[PBEsol] TiSrSi2O7 (Cmcm), substitutional Sb on the Si site, 1 out of 8: net spin magnetization integrated over the cell = 1 μB, largest local spin magnetic moment μ_spin = 0.168 μB
[r2SCAN+rVV10] Mo3Ni2O8 (P63mc), substitutional Zn on the Ni site (6-fold site), 1 out of 4: net spin magnetization integrated over the cell = 6 μB, largest local spin magnetic moment μ_spin = 1.653 μB
[r²SCAN] KSbP2O8 (R-3), substitutional As on the O site (4-fold site), 1 out of 32: net spin magnetization integrated over the cell = 1 μB, largest local spin magnetic moment μ_spin = 0.344 μB
[PBEsol] MnRb2Br4 (I4/mmm), substitutional Se on the Br site (next to 1 Mn), 1 out of 16: net spin magnetization integrated over the cell = 1 μB, largest local spin magnetic moment μ_spin = 4.343 μB
[r²SCAN] H2Ti6O13 (C2/m), neutral O vacancy defect (site 4 of 7), calculated in a cell of 42 atoms: net spin magnetization integrated over the cell = 2 μB, largest local spin magnetic moment μ_spin = 0.520 μB
[r2SCAN+D3(BJ)] CsSr2Nb3O10 (P4/mmm), neutral O vacancy (5-fold site), 32-atom cell (remark: doubtful: the moment doesn't fit the electron count, so bands are partly filled on this k-mesh): net spin magnetization integrated over the cell = 0.624 μB, largest local spin magnetic moment μ_spin = 0.077 μB
[r²SCAN] GaCrAg2F8 (Cmmm), neutral F vacancy defect (next to 1 Ga), calculated in a cell of 24 atoms: net spin magnetization integrated over the cell = 6.938 μB, largest local spin magnetic moment μ_spin = 2.535 μB
[LDA] ordered In0.375Al0.625P (R3m), substitutional Ti on the Al site (site 4 of 5), 1 out of 20: net spin magnetization integrated over the cell = 1 μB, largest local spin magnetic moment μ_spin = 0.782 μB
[r²SCAN] Sr2SnO4 (Cmce), Rb substituting for Sr, 1 in 8: net spin magnetization integrated over the cell = 1 μB, largest local spin magnetic moment μ_spin = 0.567 μB
[r2SCAN+rVV10] MnSc2TeO8 (Cmmm), substitutional vanadium on the Te site, 1 out of 4 (remark: doubtful): net spin magnetization integrated over the cell = 11.07 μB
[PBEsol] LuF3 (Pm-3m), neutral Li at an interstitial site, calculated in a cell of 32 atoms: net spin magnetization integrated over the cell = 1 μB, largest local spin magnetic moment μ_spin = 0.018 μB
[rVV10] ordered W0.75Mo0.25Se0.25Te1.75 (P3m1), neutral W vacancy defect (site 2 of 3), calculated in a cell of 36 atoms (remark: doubtful): net spin magnetization integrated over the cell = 0.304 μB, largest local spin magnetic moment μ_spin = 0.098 μB